{"compound": "gas-phase dissociative ionization e⁻ + AlCl(NMe3) → Al(NMe3) + Cl⁺ + 2 e⁻", "method": "PBE0-D3(BJ)//ωB97X-D3(BJ)", "remark": "not checked against measurements", "thermochemical threshold energy at 0 K [eV]": 18.02}
{"compound": "a-GaZnO (Ga:Zn = 5:1)", "system": "O atom (bonded to 2 Ga and 1 Zn; 3.28 Å from the defect) at an O vacancy (charge +2; the missing O was bonded to 3 Ga; nearest metals Ga at 2.3 Å, Ga at 2.3 Å, Ga at 2.6 Å, Ga at 2.8 Å and Ga at 3.5 Å)", "method": "DFT-r2SCAN", "remark": "such values missed their lab check; a learned potential made the glass", "quadrupole coupling C_Q of ¹⁷O [MHz]": 4.90, "field-gradient asymmetry η": 0.20}
{"compound": "TiCpCl3 adsorbed on Si-terminated C49-TiSi2(021) (axes a < c < b)", "method": "optB88-vdW//rev-vdW-DF2", "remark": "the same calculation in rev-vdW-DF2 missed its lab check on binding energies", "harmonic free energy of adsorption at 10 Pa (200 °C) [eV]": 0.78, "harmonic free energy of adsorption at 10 Pa (300 °C) [eV]": 1.05, "harmonic free energy of adsorption at 10 Pa (400 °C) [eV]": 1.31}
{"compound": "bare W(110)", "system": "bis(cyclopentadienyl)dimethylhafnium adsorbed on a full inhibitor layer of acetic acid (bound by AcOH → C2H3O2* + ½ H2; 7.4 per nm²), 1.48 nm² cell", "method": "transition-state theory on optB88-vdW//r²SCAN+rVV10", "remark": "not checked against measurements; with estimated vibrations", "log10 of the rate constant of molecular desorption in s⁻¹ (150 °C)": 11.6, "log10 of the rate constant of molecular desorption in s⁻¹ (250 °C)": 12.8}
{"compound": "alpha-quartz SiO2", "space_group": "P3221", "system": "N on O's site next to Sn on Si's site, charge -1, C1 symmetry, atom: the defect's N, with 1 Si and 1 Sn as neighbours", "method": "HSE06 at r²SCAN's lattice", "single-atom (Einstein) wavenumber (stiffest axis, with all other atoms held) [cm-1]": 1025}
{"compound": "amorphous InGaZnO₄ (a-InGaZnO₄)", "system": "O atom (bonded to 2 In, 1 Ga and 1 Zn at 1.84 to 2.30 Å), pristine, quenched model 2", "method": "LAK on r²SCAN geometries", "remark": "such values missed their lab check; a learned potential made the glass; the sign means little, as η is near 1", "quadrupole coupling C_Q of ¹⁷O [MHz]": -2.92}
{"compound": "atomic oxygen incorporated interstitially just below the (111)-oriented Ir surface", "system": "O areal density 1.7 nm⁻², energetically preferred site between 2.15 and 4.3 Å deep", "method": "r²SCAN+rVV10 on rescaled rev-vdW-DF2 geometries", "remark": "the same calculation in rev-vdW-DF2 missed its lab check on pure metals", "absorption energy (O taken from gaseous H2O minus H2, negative if exothermic) [eV]": 4.56, "energy relative to O on the surface [eV]": 4.09}
{"compound": "surface with Miller indices (010) of ZrO₂ in its monoclinic P21/c structure", "system": "with water at a chemical potential of -1.0 eV from a free molecule's energy at 0 K, lowest termination found", "method": "r²SCAN+rVV10", "remark": "not checked against measurements", "water coverage [H2O per nm²]": 7.5}
{"compound": "aqueous-phase silicon–nitrogen bond scission by OH⁻ in silicon oxynitride modeled as the Si(OSiH₃)(NH₂)₂-NHSiH₃ cluster", "system": "associative pathway, 3 additional explicit waters, etchant concentration 1 mol/L", "method": "LC-ωPBE-D3(BJ)/SMD//B3LYP-D4", "remark": "this method missed its lab check; ωB97M-V's Si-N barriers are far below those from measured etch rates", "Gibbs energy barrier at 25 °C (largest rise from the reactants or any minimum reached first) [kJ/mol]": 61.7, "log10 of the Eyring rate per bond in s⁻¹ (25 °C, 1 mol/L of etchant)": 2.0}
{"compound": "bare TiC(100)", "system": "surface Ti atom (bonded to 6 C; 2.2 Å below the surface's top heavy atom; one of 13 alike)", "method": "r²SCAN+rVV10", "shortest bond length Ti-C [Å]": 2.14, "longest bond length Ti-C [Å]": 2.20}
{"compound": "amorphous In-Ga-Zn oxide (In:Ga:Zn = 4:2:3)", "system": "O atom (bonded to 3 In and 1 Zn; 3.07 Å from the defect) at an O vacancy (charge 0; the missing O was bonded to 4 In; nearest metals In at 2.2 Å, In at 2.2 Å, In at 2.4 Å, In at 2.4 Å and In at 3.1 Å)", "method": "LAK on r²SCAN geometries", "remark": "such values missed their lab check; a learned potential made the glass", "quadrupole coupling C_Q of ¹⁷O [MHz]": 2.14}
{"compound": "IrAl", "space_group": "Pm-3m", "system": "H trapped at a vacancy of Ir, H next to 1 Ir and 4 Al", "method": "RPBE on rescaled r²SCAN geometries", "remark": "not checked against measurements; the real crystal is probably full of vacancies, unlike this ideal one", "binding energy of interstitial H to the vacancy (positive if they attract, without zero-point energy) [eV]": 0.82, "binding energy of interstitial H to the vacancy (positive if they attract, with zero-point energy from r2SCAN) [eV]": 0.80}
{"compound": "tetragonal Nb₄N₃", "space_group": "I4/mmm", "system": "vacancy-assisted ruthenium migration, on the Nb sublattice, in a pair with one Nb vacancy", "method": "DFT-r2SCAN", "Bader charge of Ru (in the lowest state) [e]": 0.29, "magnetic moment of Ru (in the lowest state) [μB]": 0.0, "relaxation volume (in the lowest state) [Å³]": -6.6, "shortest Ru-N distance (in the lowest state) [Å]": 2.12}
{"compound": "interstitial H in amorphous In-Ga-Zn oxide (In:Ga:Zn = 10:1:1)", "system": "mean over 16 sites with 2 In around the site, Fermi level at the conduction band minimum, against ½H2", "method": "DFT-HSE06", "remark": "a learned potential made the glass; not checked against measurements", "formation energy (charge -1, counting only the hydride at -1) [eV]": 1.42}
{"compound": "Ca-substituted polar orthorhombic ZrO₂ with Ca on 3.12% of cation sites and 1.56% of the O sites vacant to compensate it", "system": "(001) film, equibiaxial strain 0%, one SQS realization, cell contents Zr₃₁CaO₆₃", "method": "r²SCAN+rVV10", "volume per cation site [Å³]": 34.07, "mean polar displacement of the anions from their fluorite sites [Å]": 0.276, "mean in-plane stress (positive if tensile) [GPa]": 0.0}
{"compound": "transition state of the gas-phase ligand exchange Al(CH3CH(CH3)O)(CH3)2 + Si2H6 → AlH(CH3)2 + CH3CH(CH3)OSiH2SiH3", "system": "on the singlet potential energy surface", "method": "ωB97X-D3(BJ)", "Al-O distance (breaking bond) [Å]": 1.80, "Al-O Mayer bond order (breaking bond)": 0.67, "Si-H distance (breaking bond) [Å]": 1.63, "Si-H Mayer bond order (breaking bond)": 0.59, "Al-H distance (forming bond) [Å]": 1.77, "Al-H Mayer bond order (forming bond)": 0.37}
{"compound": "Langmuir–Hinshelwood step cyclo[C(C(C)(CH₃))CCC(CH₂)CHCH](a) + O(a) → cyclo[C(C(C)(CH₃))CCC(CH)CHCH](a) + OH(a) over Ru(0001)", "method": "rev-vdW-DF2", "C-H distance in the transition state (breaking bond) [Å]": 1.44, "H-O distance in the transition state (forming bond) [Å]": 1.19, "magnitude of the transition state's imaginary frequency (rigid slab) [cm-1]": 1386, "net Bader charge on the adsorbate in the transition state [e]": -1.75, "zero-point correction to the forward barrier [eV]": -0.16}
{"compound": "amorphous In-Ga-Zn oxide (In:Ga:Zn = 1:3:2)", "system": "O atom (neighbours Ga at 1.83 Å (which has 3 O), Ga at 1.87 Å (4 O), Zn at 1.99 Å (4 O); 2.79 Å from the defect) at an O vacancy (charge +1; the missing O was bonded to 3 Ga; nearest metals Ga at 1.7 Å, Ga at 1.7 Å, Zn at 3.1 Å, Ga at 3.3 Å and Zn at 3.3 Å)", "method": "HSE06 on r²SCAN geometries", "remark": "not checked against measurements; a learned potential made the glass; this form is never the stable one in HSE06", "isotropic ¹⁷O hyperfine coupling [MHz]": -29.5, "principal ¹⁷O hyperfine value (smallest in size) [MHz]": -19.3, "principal ¹⁷O hyperfine value (middle in size) [MHz]": -19.4, "principal ¹⁷O hyperfine value (largest in size) [MHz]": -49.7}
{"compound": "cubic Au", "space_group": "Fm3̄m", "system": "point defect Ga(Au)", "method": "DFT-PBEsol", "remark": "this method missed its lab check", "change in formation energy at a hydrostatic volume change of -1.5% [meV]": -19, "change in formation energy at a hydrostatic volume change of +1.5% [meV]": 15, "change in formation energy at -2% biaxial strain in the (111) plane [meV]": -70, "change in formation energy at +2% biaxial strain in the (111) plane [meV]": -38, "change in formation energy at -1% strain under uniaxial stress along [100] [meV]": -7, "change in formation energy at +1% strain under uniaxial stress along [100] [meV]": -4}
{"compound": "α-Al₂O₃", "system": "point defect N(O), charge state q = 0, spin S = 1/2, defect density 1×10²⁰ cm⁻³, relaxation time approximation at 300 K", "method": "HSE06 (partly with r²SCAN force constants) + T-matrix and Boltzmann transport", "remark": "the same calculation in r2SCAN missed its lab check; leaves out scattering by the defect's spin or reorientation", "phonon frequency (below which 50% of the heat is carried) [THz]": 4.8, "phonon mean free path (below which 50% of the heat is carried) [nm]": 52}
{"compound": "two-atom system of uncharged Tc and Ag in free space", "system": "lowest unrestricted SCF solution located", "method": "scalar-relativistic Hartree-Fock", "remark": "unlike r2SCAN's", "net number of unpaired spins (0.6 Å apart)": 4, "net number of unpaired spins (0.7 Å apart)": 4, "net number of unpaired spins (0.8 Å apart)": 4, "net number of unpaired spins (1.8 Å apart)": 6, "net number of unpaired spins (2 Å apart)": 6, "net number of unpaired spins (2.2 Å apart)": 6}
{"compound": "zinc-blende-type Al₀.₆₇Sc₀.₃₃N alloyed with In at a cation fraction of 8.33%", "system": "stress-free, Al₂₈Sc₁₆In₄N₄₈ SQS supercell, one configuration", "method": "DFT (LDA)", "remark": "not checked against measurements", "lattice constant a [Å]": 4.542}
{"compound": "product complex of the gas-phase reaction SiCl3(CH2CH2CH3) + Si(NH2)4 → Si(NH2)3(NHSiCl2(CH2CH2CH3)) + HCl", "system": "singlet; second reactant: a molecular model of an amino group; surface modeled: silicon nitride", "method": "ωB97X-D3(BJ)", "entropy at 298 K and 1 bar relative to the separated reactants [J/(mol K)]": -160.2, "total Hirshfeld charge on the first reactant's atoms [e]": -0.15}
{"compound": "one rhenium atom on an unsupported, defect-free hexagonal bilayer of SiO₂", "method": "rev-vdW-DF2 on r²SCAN+rVV10 geometries", "remark": "not checked against measurements", "barrier to pass through the sheet from where it lands [eV]": 1.46}